First-principles data

LiCoBeSi (space group F-43m)
functional: DFT-r2SCAN
magnetic moment: 0.00 μB/atom

SrGe2As2 (space group P42mc)
functional: DFT-r2SCAN
density ρ: 5.01 g/cc
decomposition energy ΔE_d (compound minus competing phases): 32 meV atom⁻¹
cohesive energy: 3.62 eV per atom

Mg3Si(BO3)2(CO3)2 (space group R-3)
functional: r2SCAN+rVV10
shear modulus μ: 96 GPa
Young's modulus of elasticity: 238 GPa

MgCo2(AsO4)2 (space group C2/m)
functional: r2SCAN+U
E_form: -1.70 eV per atom

4H-carborundum
functional: G0W0@r2SCAN, with spin-orbit coupling where it matters, averaged at 300 K, over all directions
average hole effective mass (G0W0): 1.24 mₑ
measured: hole mass = 1 m_e (4H, density-of-states)

A15 Nb3Al (space group Pm-3n)
functional: DFT-r2SCAN
density ρ: 7.29 g/cc
decomposition energy ΔE_d (compound minus competing phases): 37 meV atom⁻¹
cohesive energy: 5.95 eV per atom
electronic DOS g(E_F): 1.65 per eV per atom
measured: density = 7.29 g/cm³

Cu2Ag2Sn (space group P4/m)
functional: r2SCAN+rVV10
ω_p (E ∥ a): 7.07 eV
plasma frequency along the b axis: 7.07 eV
Drude plasma frequency for E ∥ c: 6.95 eV
maximum plasma frequency over all directions: 7.07 eV

PdAu3Be4 (space group R3)
functional: PBEsol with the coupling to phonons
electronic specific heat coefficient γ: 8.16 mJ/(mol K²)

Be5SeS4 (space group I-4m2)
functional: a fit to the RPA's screening (on r2SCAN's bands)
range-separation parameter of the model dielectric function: 1.31 Å⁻¹

γ-cobalt(II) metavanadate
functional: Boltzmann equation in r2SCAN+U
coherence fraction κ_C/κ_L at room temperature (r2SCAN+U, BTE): 12.23 %
mean relative phonon linewidth at room temperature (r2SCAN+U): 1.9 %

Zr2Nb7Pb (space group R-3m)
functional: DFT-r2SCAN
E_form: 0.02 eV per atom

CuAu2VTe4 (space group P-42m), temperature: 300
functional: Boltzmann equation in PET-MAD, on a structure that the potential relaxed and DFT didn't
off-diagonal share of the lattice thermal conductivity at room temperature in an MLIP-based BTE calculation: 1.40 %
relative contribution of four-phonon processes to the scattering of heat-carrying modes at room temperature, from the Boltzmann transport equation with a machine-learned potential: 18.8 %
phonon mean free path at 50% cumulative lattice thermal conductivity at room temperature (BTE, machine-learning potential): 168.3 nm
300 K lattice thermal conductivity (LTC) along a from the Peierls–Boltzmann equation using a machine-learned potential: 2.61 W m⁻¹ K⁻¹
BTE-calculated LTC along the b axis at room temperature using a machine-learning force field (MLFF): 2.61 W m⁻¹ K⁻¹
lattice thermal conductivity κ_L in the c direction at room temperature from the phonon BTE with a machine learning interatomic potential: 2.90 W m⁻¹ K⁻¹

Nb3Mo2Tc3 (space group Pmmm)
functional: DFT-r2SCAN
electron-phonon resistivity at 300 K: 6.0 micro-ohm cm

LiCaSb (space group Pnma), (210) face
functional: DFT-r2SCAN
surface energy γ: 0.67 J/m²

CsVW2N6 (space group I41/a)
functional: DFT-r2SCAN
density ρ: 5.24 g/cc
decomposition energy ΔE_d (compound minus competing phases): 52 meV atom⁻¹
cohesive energy: 5.62 eV per atom

Na2NiSi11 (space group P42/mmc)
functional: DFT-HSE06
average volume per atom: 19.0 A^3/atom

Cs5Tl3Ni8Cr12O48 (space group R3)
functional: r2SCAN+U
E_form: -1.69 eV per atom

CuSF (space group P-1)
functional: DFT-r2SCAN
average volume per atom: 14.1 A^3/atom

silicon monotelluride (SiTe) (space group R3m)
functional: r2SCAN+rVV10
E_form: 0.23 eV per atom

CaLa5 (space group P-3m1)
functional: DFT-r2SCAN
maximum magnetic moment on an individual atom: 0.41 μ_B
J_s: 0.00 T
abs(P(E_F)): 0.00 %
min(E_non-FM) − E_FM: -20 meV per magnetic atom

Ba5CaP3 (space group P31m)
functional: DFT-r2SCAN
average volume per atom: 48.7 A^3/atom

barium monogermanide (BaGe) (space group Cmcm)
functional: DFT-r2SCAN
E_form: -0.72 eV per atom

Ti2O3 (space group Pbca), gap: own, wavelength: 880, thickness: 30
functional: r2SCAN+U
computed optical absorption edge minus bandgap: 0.02 eV
computed Kane energy parameter of the lowest vertical band-to-band transition: 0.08 eV
refractive index at 880 nm: 3.03
birefringence at 880 nm: 0.345

Na2In2Bi2Sb5As (space group Pmn21)
functional: Boltzmann equation in r2SCAN
coherence fraction κ_C/(κ_P + κ_C) at room temperature from r2SCAN BTE calculations: 14.44 %
highest-to-lowest directional ratio of lattice thermal conductivity κ_l at room temperature obtained by solving the BTE with r2SCAN force constants: 4.21
lattice thermal conductivity along the least conductive direction at room temperature (BTE, r2SCAN): 0.34 W m⁻¹ K⁻¹
r2SCAN Boltzmann-equation mean phonon linewidth relative to frequency at room temperature: 4.58 %
mean κ_lat at room temperature obtained by solving the phonon Boltzmann equation with r2SCAN force constants: 0.71 W m⁻¹ K⁻¹

Be7SiN6 (space group Pmm2), (010) face
functional: DFT-r2SCAN
surface energy γ: 1.77 J/m²

Sr3CaHf4O12 (space group Pm)
functional: DFT-HSE06
E_form: -3.45 eV per atom

NaAlZr6N8 (space group P3m1)
functional: DFT-PBEsol
average volume per atom: 12.0 A^3/atom

erbium trichloride (ErCl3) (space group C2/m)
functional: DFT-HSE06
remark: 4f levels left out
computed band gap E_g: 6.26 eV

BaTeF6 (space group P21/c)
functional: r2SCAN+rVV10
E_form: -3.07 eV per atom

Freon 31 (CH2ClF) (space group P21), (100) face
functional: r2SCAN+rVV10
surface energy γ: 0.12 J/m²

Cu5AlSi (space group Cm), start: r²SCAN
functional: G0W0@r2SCAN
τ_e at 2 eV (G₀W₀): 16.6 fs
mean free path for inelastic scattering of 2 eV electrons at the G0W0 level: 14.7 nm
G0W0 quasiparticle lifetime of holes 2 eV below the Fermi level: 19.3 fs
hole IMFP at 2 eV (G0W0): 8.5 nm
mean free path for inelastic scattering of 5 eV electrons at the G0W0 level: 3.2 nm

FeTaN2 (space group P63/mmc)
functional: DFT-r2SCAN
magnetic moment: 0.00 μB/atom